DFT results

With MACE-MPA-0 (machine-learned potential), we obtain for WGeSi in Cm a formation energy per atom of -0.1 eV/atom.
With SevenNet-l3i5 (machine-learned potential), we obtain for AlScAs$_{2}$ in P4/mmm, No. 123 a formation energy per atom of -0.7 eV/atom.
Calculations on Au$_{3}$Li$_{2}$H$_{6}$ in C2/m, No. 12 with DFT (PBE) yield a formation energy per atom of 0.0 eV/atom.
Calculations on Ta2MoC3 in I4/mmm with DFT (PBE) yield a formation energy per atom of -0.4 eV/atom.
Calculations on BaPbTi2O6 in P4/mmm with DFT (PBE) yield a formation energy per atom of -2.7 eV/atom.
With DFT (PBEsol), we obtain for Sr$_{6}$CN$_{2}$S in P4/mmm, No. 123 a formation energy per atom of -0.4 eV/atom.
Calculations on SnNaCsN$_{2}$ in P$\bar{4}$m2, No. 115 with PET-OMat-S (machine-learned potential) yield a formation energy per atom of 0.3 eV/atom.
Calculations on Al$_{5}$CoNbTi in P4/mmm, No. 123 with SevenNet-l3i5 (machine-learned potential) yield a formation energy per atom of -0.3 eV/atom.
With SevenNet-0 (machine-learned potential), we obtain for Bi$_{3}$ZnMn$_{2}$Sr$_{2}$ in I4mm, No. 107 a formation energy per atom of -0.2 eV/atom.
Calculations on ZnBa$_{3}$P$_{2}$O in P4/mmm, No. 123 with SevenNet-l3i5 (machine-learned potential) yield a formation energy per atom of -1.3 eV/atom.
With vdW-DF-cx, we obtain for NbHfCN in R3m, No. 160 (remark: doubtful: it includes the strain energy of another functional's geometry) a formation energy per atom of -1.4 eV/atom.
With PET-MAD-S 1.6 (machine-learned potential), we obtain for ordered Ga$_{0.5}$Al$_{0.5}$As$_{0.5}$Sb$_{0.5}$ in R3m, No. 160 a formation energy per atom of -0.4 eV/atom.
With r²SCAN+D3(BJ)-ATM, we obtain for PtSnS$_{2}$Se$_{2}$ in P2/m, No. 10 (remark: doubtful: it relaxed to a cell whose proportions differ from the given one's by over 8%) a formation energy per atom of -0.5 eV/atom.
With DFT (PBE), we obtain for SnNiY in Pnma, No. 62 a formation energy per atom of -0.7 eV/atom.
With DFT (PBEsol), we obtain for InLa$_{3}$C in Pm$\bar{3}$m, No. 221 a formation energy per atom of -0.3 eV/atom.
Calculations on Cu$_{3}$Co in P$\bar{6}$m2, No. 187 with DFT (PBE) yield a formation energy per atom of 0.1 eV/atom.
In experiments on Pd2Si (P-62m), the formation enthalpy is -240 kJ/mol (298 K). Calculations on Pd2Si in I4/mmm with DFT (PBE) yield a formation energy per atom of -0.6 eV/atom.
Calculations on ordered HgSe$_{0.5}$Te$_{0.5}$ in R$\bar{3}$m, No. 166 with DFT (r2SCAN) (remark: doubtful: it includes the strain energy of another functional's geometry) yield a formation energy per atom of -0.1 eV/atom.
In the lab, InSe (phase not stated) shows a formation enthalpy of -28.2 kcal/mol (298 K, combustion calorimetry). Calculations on InSe in I4/mcm, No. 140 with r²SCAN+SOC yield a formation energy per atom of -0.6 eV/atom.
Calculations on SnTi$_{2}$SrO$_{6}$ in R32, No. 155 with SevenNet-l3i5 (machine-learned potential) yield a formation energy per atom of -2.7 eV/atom.
With PET-OMat-S (machine-learned potential), we obtain for Ta2NbMo2C5 in I4/mmm a formation energy per atom of -0.3 eV/atom.
Calculations on ordered Sr$_{0.5}$Ca$_{0.5}$PbO$_{3}$ in I$\bar{4}$2m, No. 121 with MACE-MPA-0 (machine-learned potential) yield a formation energy per atom of -1.8 eV/atom.
With PET-OMAD-S (machine-learned potential), we obtain for V$_{4}$ZrN$_{5}$ in Immm, No. 71 a formation energy per atom of -1.3 eV/atom.
With BLYP, we obtain for NiPdGe in P3m1, No. 156 (remark: doubtful: it includes the strain energy of another functional's geometry) a formation energy per atom of -0.1 eV/atom.
Calculations on NiPtCoFe in Pmmm, No. 47 with DFT (PBE) (remark: doubtful: it includes the strain energy of another functional's geometry) yield a formation energy per atom of -0.1 eV/atom.
With PBE+D3(BJ), we obtain for ReMoW$_{2}$S$_{8}$ in Cm, No. 8 a formation energy per atom of -0.8 eV/atom.
Calculations on MnW in R$\bar{3}$m, No. 166 with PET-OMat-S (machine-learned potential) (remark: not the ground state) yield a formation energy per atom of 0.3 eV/atom.
With DFT (LDA), we obtain for a sheet of RbI a formation energy per atom of -1.8 eV/atom.
Calculations on Al$_{2}$WTi in Pmmm, No. 47 with DFT (PBEsol) yield a formation energy per atom of -0.2 eV/atom.
Calculations on HgPbSTe in Pmm2, No. 25 with DFT (PBEsol) yield a formation energy per atom of -0.2 eV/atom.
With AM05, we obtain for PbSi$_{6}$C$_{4}$Ge$_{3}$ in R3m, No. 160 a formation energy per atom of 0.2 eV/atom.
Calculations on a free-standing 2D crystal of Bi$_{2}$PbTe$_{4}$ with DFT (PBE) (remark: doubtful: it includes the strain energy of another functional's geometry) yield a formation energy per atom of -0.3 eV/atom.